{"compound": "melt-quenched amorphous InGaZnO4 (quench rate 270 K/ps)", "system": "O atom (bonded to 2 In and 1 Ga; 2.73 Å from the defect) at an O vacancy (charge +2; the missing O was bonded to 1 In and 2 Ga; nearest metals Ga at 1.6 Å, Ga at 2.1 Å, In at 2.3 Å, In at 3.3 Å and Zn at 3.6 Å)", "method": "r2SCAN", "remark": "such values missed their lab check; a learned potential made the glass; includes a lasting rearrangement of the glass", "oxygen-17 quadrupolar coupling C_Q [MHz]": 3.60, "quadrupolar asymmetry parameter ηQ": 0.40}